DFT results

formula	functional	remark	Schottky barrier Φn [eV]	Schottky barrier Φp [eV]	expt.
Mo₃B₂(100) (P4/mbm)/C(111) (Fd3̄m) stack, lattice match 3	r²SCAN+rVV10 with HSE06 band edges	this method failed a lab check: a barrier's change between two metals on one substrate	4.16	1.14	-
Eu contact on ZnS(110)	r²SCAN with HSE06 band edges	this method failed a lab check: a barrier's change between two contacts on one III–V crystal; this method failed a lab check: a barrier's change between two nitrides or other such compounds on Si or Ge	0.871	2.49	-
Sc₂C(011̄1) (P3̄m1)/LiCl(100) (Fm3̄m) stack	r²SCAN+rVV10 with HSE06 band edges	this method failed a lab check: a barrier's change between two metals on one substrate	2.58	5.31	-
Hf₂S(0001) (P6₃/mmc)/SrTe(100) (Fm3̄m) stack, lattice match 2	r²SCAN+rVV10 with HSE06 band edges	this method failed a lab check: a barrier's change between two metals on one substrate	0.160	2.04	-
monolayer WS2 on TiC(100)	r²SCAN+rVV10 with HSE06 band edges	this method failed a lab check: a barrier's change between two contacts, against spectra	0.777	1.29	-
W on Si(001)	r²SCAN with HSE06 band edges	-	0.441	0.678	W on Si: Schottky barrier for electrons = 0.66 eV (2.8e+15 carriers per cm³, n-type, from C-V intercept, capacitance-voltage), Schottky barrier for holes = 0.45 eV (p-type Si)
Sb on AlP(001)	r²SCAN with HSE06 band edges	this method failed a lab check: a barrier's change between two contacts on one III–V crystal; this method failed a lab check: a barrier's change between two nitrides or other such compounds on Si or Ge	0.644	1.61	-
P63/mmc Ti(10-10) on Fm-3m SrPo(100)	r²SCAN+rVV10 with HSE06 band edges	this method failed a lab check: a barrier's change between two metals on one substrate	0.465	1.03	-